| crystal | symmetry | case | functional | remark | formation energy [eV] |
|---|---|---|---|---|---|
| InCuPd₂ | No. 123 | neutral boron interstitial, 32-atom cell, from the pure elements | DFT-PBEsol | - | 0.43 |
| SnGe₂Si₃N₈ | No. 166 | neutral nitrogen-site vacancy (next to 1 Ge and 3 Si), 28-atom cell, from the pure elements | hybrid DFT (HSE06) | doubtful: it includes the strain energy of another functional's geometry | 4.07 |
| Zn₃Cd₃S₄Se₂ | No. 1 | neutral selenium self-interstitial, 36-atom cell, from the pure elements | MS-PBEl | doubtful: it includes the strain energy of another functional's geometry | 1.94 |
| Pb4SnTe5 | Immm | neutral Cu interstitial, 30-atom cell, from the pure elements | DFT (r2SCAN) | - | 1.42 |